Calculated properties

Calculations on Li substituting for Zn in MgSnZn [No. 36] (1 out of 8) with AM05 (remark: doubtful: it includes the strain energy of another functional's geometry) yield an energy of substitution of -0.60 eV.
Calculations on Br substituting for I (site 2 of 2) in a sheet of Bi2I2STe (1 out of 12) with GGA-PBEsol yield an energy of substitution of -0.25 eV.
With HSE, we obtain for Rh substituting for Cu (site 2 of 2) in kesterite-type Cu2GeTe4Zn (1 out of 8) (remark: doubtful: it includes the strain energy of another functional's geometry) an energy of substitution of 1.12 eV.
Calculations on P substituting for S (site 2 of 2) in Pt3S2Se2Te2 [No. 156] (1 out of 8) with r2SCAN+D3(BJ) yield an energy of substitution of 0.07 eV.
With PET-OMAD-S (machine-learned potential), we obtain for Sb substituting for Sn in fluorite-type PtSn2 [Fm-3m] (1 in 16) an energy of substitution of 0.35 eV.
With MS0, we obtain for Co substituting for Pt in La2Pt2Sc [No. 127] (1 out of 12) (remark: doubtful: it includes the strain energy of another functional's geometry) an energy of substitution of 2.59 eV.
With LDA, we obtain for Pb substituting for In in AlAs4Ga2In [No. 111] (1 out of 4) (remark: doubtful: it includes the strain energy of another functional's geometry) an energy of substitution of 1.48 eV.
Calculations on Pb substituting for Ga in GaMoNbTi [No. 99] (1 out of 8) with rev-vdW-DF2 (remark: doubtful: it includes the strain energy of another functional's geometry) yield an energy of substitution of 1.99 eV.
With optB86b-vdW, we obtain for W substituting for Nb in Au2Nb [No. 191] (1 out of 9) (remark: doubtful: it includes the strain energy of another functional's geometry) an energy of substitution of 1.95 eV.
With r2SCAN+rVV10, we obtain for Cu substituting for Ni (site 2 of 3) in Y2Ni4ZnAs3 [C222] (1 in 12) (remark: doubtful: it includes the strain energy of another functional's geometry) an energy of substitution of 0.36 eV.
Calculations on Sc substituting for Ti (site 2 of 3) in MgNi6Ti5 [No. 12] (1 out of 10) with GGA-PBEsol yield an energy of substitution of -0.07 eV.
With MACE-MPA-0 (machine-learned potential), we obtain for P substituting for S (site 2 of 4) in MoNb2S8V [No. 187] (1 out of 24) (remark: doubtful: it includes the strain energy of another functional's geometry) an energy of substitution of 1.34 eV.